the aqueous reaction SiF(NH2)2(N(SiH3)2) + H3PO4 → SiF(NH2)2(OP(O)(OH)2) + SiH3(NHSiH3), undissociated molecules at 1 mol/L in pure water, no explicit solvent
functional: LC-ωPBE-D3(BJ)/SMD//B3LYP-D4
remark: checked against only a few measurements
Gibbs energy of reaction at 25 °C: -39.8 kJ/mol

AlCl adlayer on the Mo(111) surface, slab cell with a surface area of 1.2 nm²
functional: rev-vdW-DF2
work function (5.0 per nm²): 4.95 eV
mean Bader charge per adsorbate (5.0 per nm²): 0.25 e
work function (5.8 per nm²): 5.03 eV
mean Bader charge per adsorbate (5.8 per nm²): 0.30 e
work function (7.5 per nm²): 5.46 eV
mean Bader charge per adsorbate (7.5 per nm²): 0.36 e